First-principles data

ZnCd5Se6 [R3], bismuth substituting for cadmium (site 2 of 3), 1 of 10 replaced by mBJ -> net spin moment of the cell 1 μB, largest spin moment on one atom 0.380 μB
rhombohedral BaTiO3 [R3m], F substituting for O, 1 in 21 by GGA-PBEsol -> substitution energy -0.67 eV
CdO [Fm-3m], (110) surface, 11.8 Å film by PBE+D3 (remark: doubtful: it includes the strain energy of another functional's geometry) -> surface energy 1.47 J/m2; vs experiment: CdO (Fm-3m): mean surface energy = 0.5 J/m² (rough surface enthalpy from heat of dissolution of powder, heat of solution calorimetry)
Ge3Si2C [Cm], (010) slab, 7.2 Å thick by GGA-PBEsol -> surface energy 1.06 J/m2
beta-cristobalite SiO2 [I-42d], hydrogen substituting for oxygen, 1 of 16 replaced by r²SCAN -> calculated widest gap near the Fermi level 3.536 eV, calculated gap between filled and empty levels 1.711 eV; vs experiment: undoped SiO2 (hexagonal, P3121): band gap = 8.9 eV (direct)
SiGe [C2/m], neutral silicon-site vacancy, -1% biaxial strain in the (11-20) plane (cubic {110}), 36-atom supercell, Si-rich conditions by PET-OMAD-S (machine-learned potential) -> formation energy 2.11 eV
HfTiC2 [R-3m] by r²SCAN -> lattice constant a 3.182 Å, lattice constant c 15.52 Å
BiGa, slab model of the (110) surface, ca. 9 Å thick, outermost bismuth exchanged for antimony by HSEsol -> ionization energy 4.77 eV